PBEsol on r2SCAN geometries predicts that an In atom dissolved interstitially in amorphous Ru₇₂B₂₈ (relaxed from the largest voids, mean over sites) (remark: not checked against measurements; a learned potential made the glass; other atoms move most in some hops) has an E_sol at the saddle point of the easiest hop, referenced to bulk In of 3.91 eV.
DFT (r2SCAN) gives an Hf atom dissolved interstitially in amorphous W₂C (relaxed from the largest voids, mean over sites) (remark: this method missed its lab check; a learned potential made the glass; an estimate, as the glass settled further at some sites; the glass settled further at some sites; other atoms move most in some hops; single hops understate the barrier to diffusion) an E_sol at the saddle point of the easiest hop, referenced to bulk Hf of 3.38 eV.
PBEsol on r2SCAN geometries gives an In atom dissolved interstitially in amorphous Ta₃₆Si₁₄N₅₀ (relaxed from the largest voids, mean over sites) (remark: the same calculation in r2SCAN missed its lab check; a learned potential made the glass; other atoms move most in some hops; the glass settled further at some sites; an estimate, as the glass settled further at some sites; single hops understate the barrier to diffusion) an E_sol at the saddle point of the easiest hop, referenced to bulk In of 3.13 eV.
PBEsol on r2SCAN geometries gives an In atom dissolved interstitially in amorphous Ta₄₀W₃₅Si₂₅ (relaxed from the largest voids, mean over sites) (remark: the same calculation in r2SCAN missed its lab check; a learned potential made the glass; some hops end in hardly any well; an estimate, as the glass settled further at some sites; single hops understate the barrier to diffusion) an E_sol at the saddle point of the easiest hop, referenced to bulk In of 3.57 eV.